Within r²SCAN ΔSCF on r²SCAN+rVV10 geometries, a surface O atom (bonded to Si, and to Al of the adsorbate; 0.3 Å below the adsorbate-free surface's top heavy atom) beside reacted Al(NEt2)3 (turned into C12H31AlN3 (with H from the slab, on O)) on (101)-oriented α-cristobalite SiO2 with a single-silanol surface concentration of 4.9 × 10¹⁴ cm⁻² (adsorbed at an areal density of 0.61/nm²) (remark: its lab check passed, but had no case like this; other products may be lower) is found to have an O 1s BE (vs. E_vac of the adsorbate-free surface, one-point calibration to experiment) of 536.84 eV, an O 1s BE shift from the substrate signal of -1.13 eV, an initial-state term of ΔEB(O 1s) relative to the substrate line of -0.77 eV and an O 1s core-level shift from the substrate line (final-state part only) of -0.36 eV.
An O atom (neighbours Ga at 1.82 Å (which has 4 O), Zn at 1.90 Å (4 O), Zn at 1.92 Å (3 O); 2.51 Å from the defect) at an O vacancy holding two H (charge +1; as two H on metals; the missing O was bonded to 3 In and 1 Zn; nearest metals Zn at 1.7 Å, In at 2.3 Å, In at 2.3 Å, In at 2.5 Å and Zn at 3.0 Å) in amorphous InGaZnO4 (a-InGaZnO4) was studied in r2SCAN (remark: a learned potential made the glass; the structure isn't a minimum in HSE06; this form is never the stable one in HSE06), where its s-projected atomic spin population (PAW sphere) equals 0.003 electrons and its on-site p spin magnetisation within the PAW radius equals 0.051 electrons.